compound, symmetry, system, theory, remark, result
Au2AgGe, "Amm2, No. 38", -, optB86b-vdW, doubtful: it includes the strain energy of another functional's geometry, ΔHf 0.1 eV/atom
Ir2TlSi2, P-3m1, -, TPSS, doubtful: it includes the strain energy of another functional's geometry, ΔHf 0.0 eV/atom
RuCoIrPtSi8, "Pmm2, No. 25", -1.2% biaxial strain in the (001) plane, r2SCAN meta-GGA, -, electronic density of states near the Fermi level (within about 0.4 eV) 0.318 states/eV per atom; E_strain 2.533 meV/atom; average of the two in-plane principal stresses (tension taken as positive) -1.515 GPa
SnGeSi2Se8, "P3, No. 143", -, MACE-MPA-0 (machine-learned potential), -, volume per atom 39 Å^3/atom
cubic perovskite YAlO3, Pm-3m, -, r2SCAN meta-GGA, without LO-TO splitting, top zone-centre optical mode 790 cm⁻¹
TlInNb2S4Se4, -, two-dimensional crystal, DFT (PBE), doubtful, vacuum work function 5.6 eV
TiRuIrAl, P4mm, +3.6% biaxial strain in the (110) plane, HSE06 hybrid DFT, -, calculated band-gap energy 0.0 eV
Ba2MnFeO6, "P4/mmm, No. 123", "+3% biaxial strain in the (001) plane, other dimensions held", r2SCAN meta-GGA, -, calculated band-gap energy 0.0 eV